Computed values

CuAlH4 (Cmmm) by DFT (LDA) => ΔHf 0.0 eV per atom
Si2NbTa2C5 (Imm2) by DFT-PBE => ΔHf -0.1 eV per atom
rhombohedral TiTaCSi (No. 160) by LAK (remark: doubtful: it includes the strain energy of another functional's geometry) => ΔHf -0.5 eV per atom
RuCuAl (F-43m) by DFT-PBEsol => ΔHf 0.3 eV per atom